1. reaction Ti(Cp)* → Ti(cyclo[CCHCHCHCH])* + H* on Si-terminated TiSi(210) (axes b < c < a): r²SCAN+rVV10//rev-vdW-DF2 (remark: this method puts whole depositions too far uphill) ΔrE for separately adsorbed species 0.40 eV
2. NiSi(010) (clean surface, Pnma indexing, b = shortest axis), surface Si atom (bonded to 4 Ni and Si, and to O of the adsorbate; 0.1 Å above the adsorbate-free surface's top heavy atom) beside reacted N2O (split into N2 (on Ni) and O (on Si)), coverage = 0.89/nm2: r²SCAN+rVV10 (remark: the thin slab distorts; the surface is metastable, as it has a lower form; other products may be lower) length of the shortest silicon–nickel bond 2.29 angstrom, Si-Ni bond length (max) 2.42 angstrom, Si-Si bond distance 2.48 angstrom, surface–adsorbate Si–O bond length 1.70 angstrom